Calculated properties

gaseous MoOBr3⁻, triplet, anion of: tribromooxomolybdenum
functional: ωB97M-V//ωB97X-D3(BJ)
remark: the singlet is spin-contaminated, so the true gap is probably about twice this
triplet-to-singlet electronic energy change: 0.31 eV

gaseous ZrF(NH2), name: amidofluorozirconium
functional: r²SCAN-D4//ωB97X-D3(BJ)
remark: the singlet is spin-contaminated, so the true gap may differ much; a ground state's spin is unsure
triplet-to-singlet electronic energy change: 0.10 eV

gaseous ReO(NH2), name: amidooxorhenium
functional: B2GP-PLYP-D3(BJ)//ωB97X-D3(BJ)
remark: the singlet is spin-contaminated, so the true gap is probably about twice this
triplet-to-singlet electronic energy change: 0.29 eV

gaseous Ta(OH), name: hydroxotantalum
functional: PBE0-D3(BJ)//ωB97X-D3(BJ)
remark: the singlet is spin-contaminated, so the true gap is probably about twice this
triplet-to-singlet electronic energy change: 0.29 eV

gaseous RhOCl2⁺, triplet, cation of: dichlorooxorhodium
functional: ωB97M-V//ωB97X-D3(BJ)
remark: a ground state's spin is unsure
triplet-to-singlet electronic energy change: 0.03 eV

gaseous Ti(SH)2, name: bis(sulfanyl)titanium
functional: ωB97M-V//ωB97X-D3(BJ)
remark: the singlet is spin-contaminated, so the true gap is probably about twice this
triplet-to-singlet electronic energy change: 0.35 eV

gaseous W(NO)⁻, triplet, anion of: nitrosyltungsten
functional: ωB97M-V//ωB97X-D3(BJ)
remark: the singlet is spin-contaminated, so the true gap is probably about twice this; a ground state's spin is unsure; spin-contaminated
triplet-to-singlet electronic energy change: 0.49 eV

gaseous Ir(OAc), name: (acetato)iridium
functional: B2GP-PLYP-D3(BJ)//ωB97X-D3(BJ)
remark: the singlet is spin-contaminated, so the true gap may differ much; a ground state's spin is unsure
triplet-to-singlet electronic energy change: 0.08 eV

gaseous IrOI2⁻, triplet, anion of: diiodooxoiridium
functional: PBE0-D3(BJ)//ωB97X-D3(BJ)
remark: the singlet is spin-contaminated, so the true gap is probably about twice this
triplet-to-singlet electronic energy change: 0.25 eV

gaseous V(OiPr)3, name: triisopropoxovanadium
functional: PBE0-D3(BJ)//ωB97X-D3(BJ)
remark: the singlet is spin-contaminated, so the true gap may differ much
triplet-to-singlet electronic energy change: 0.32 eV

gaseous Ru(EtCp)⁻, triplet, anion of: (ethylcyclopentadienyl)ruthenium
functional: PBE0-D3(BJ)//ωB97X-D3(BJ)
remark: the singlet is spin-contaminated, so the true gap is probably about twice this; a ground state's spin is unsure
triplet-to-singlet electronic energy change: 0.23 eV

gaseous W(OH)2, name: dihydroxotungsten
functional: B2GP-PLYP-D3(BJ)//ωB97X-D3(BJ)
remark: the singlet is spin-contaminated, so the true gap is probably about twice this; a ground state's spin is unsure
triplet-to-singlet electronic energy change: 0.28 eV

gaseous GeF⁻, triplet, anion of: fluorogermylidyne radical
functional: PBE0-D3(BJ)//ωB97X-D3(BJ)
remark: the singlet is spin-contaminated, so the true gap is probably about twice this
triplet-to-singlet electronic energy change: 0.23 eV

gaseous RhCp(thf), name: (cyclopentadienyl)(tetrahydrofuran)rhodium
functional: ωB97M-V//ωB97X-D3(BJ)
remark: the singlet is spin-contaminated, so the true gap is probably about twice this
triplet-to-singlet electronic energy change: 0.24 eV

gaseous Ti(NEt2)2, name: bis(diethylamido)titanium
functional: r²SCAN-D4//ωB97X-D3(BJ)
remark: the singlet is spin-contaminated, so the true gap is probably about twice this
triplet-to-singlet electronic energy change: 0.34 eV

gaseous SeOBr⁻, triplet, anion of: bromooxoselenium
functional: r²SCAN-D4//ωB97X-D3(BJ)
remark: a ground state's spin is unsure
triplet-to-singlet electronic energy change: 0.19 eV

gaseous Sn(acac)⁻, triplet, anion of: (acetylacetonato)tin
functional: ωB97M-V//ωB97X-D3(BJ)
remark: the singlet is spin-contaminated, so the true gap is probably about twice this; a ground state's spin is unsure
triplet-to-singlet electronic energy change: 0.03 eV

gaseous WH2Cl2, name: dichlorodihydridotungsten
functional: PBE0-D3(BJ)//ωB97X-D3(BJ)
remark: the singlet is spin-contaminated, so the true gap is probably about twice this
triplet-to-singlet electronic energy change: 0.30 eV

gaseous RhCp(SMe2), name: (cyclopentadienyl)(dimethyl sulfide)rhodium
functional: PBE0-D3(BJ)//ωB97X-D3(BJ)
remark: a ground state's spin is unsure
triplet-to-singlet electronic energy change: 0.10 eV

gaseous Mo(NtBu)H⁻, triplet, anion of: (tert-butylimido)hydridomolybdenum
functional: PBE0-D3(BJ)//ωB97X-D3(BJ)
remark: the singlet is spin-contaminated, so the true gap is probably about twice this; a ground state's spin is unsure
triplet-to-singlet electronic energy change: 0.31 eV

gaseous TeBr⁺, triplet, cation of: tellurium monobromide
functional: PBE0-D3(BJ)//ωB97X-D3(BJ)
remark: the singlet is spin-contaminated, so the true gap is probably about twice this
triplet-to-singlet electronic energy change: 0.29 eV

gaseous CrOCl⁺, triplet, cation of: chlorooxochromium
functional: r²SCAN-D4//ωB97X-D3(BJ)
remark: the singlet is spin-contaminated, so the true gap is probably about twice this; a ground state's spin is unsure
triplet-to-singlet electronic energy change: 0.26 eV

gaseous BiI2⁻, triplet, anion of: bismuth diiodide
functional: PBE0-D3(BJ)//ωB97X-D3(BJ)
triplet-to-singlet electronic energy change: 0.26 eV

gaseous TaI3, name: tantalum triiodide
functional: B2GP-PLYP-D3(BJ)//ωB97X-D3(BJ)
remark: the singlet is spin-contaminated, so the true gap may differ much; a ground state's spin is unsure
triplet-to-singlet electronic energy change: 0.13 eV